DFT results

| crystal | space group | system | method | result |
|---|---|---|---|---|
| Cr3(PO4)2 | No. 14 | - | r2SCAN+U | magnetic moment 0.00 μB per atom |
| Sc5PS4 | No. 71 | - | DFT-r2SCAN | formation energy -2.06 eV per atom |
| Y2Bi2O | C2/m | (201) surface | r2SCAN+rVV10 | surface energy 0.75 J/m² |
| MgInAlTe4 | No. 82 | - | r2SCAN+rVV10 | volume 33.6 Å³ per atom |
| stannite Cu2CdSiTe4 (001) surface | No. 121 | slab: large | RPBE | adsorption energy of O by RPBE 0.661 eV; adsorption energy of OOH by RPBE 4.31 eV; adsorption energy of O less that of OOH by RPBE -3.65 eV |
| Ti4CO | No. 166 | - | DFT-r2SCAN | formation energy -1.25 eV per atom |
| KCu3S2 (001) surface | No. 12 | - | r2SCAN+rVV10 | surface energy 0.52 J/m² |
| LiPd2Tl | No. 139 | - | DFT-r2SCAN | density 10.91 g/cm³; energy above competing phases -37 meV/atom; cohesive energy 3.38 eV/atom; states at Fermi level 0.23 per eV per atom |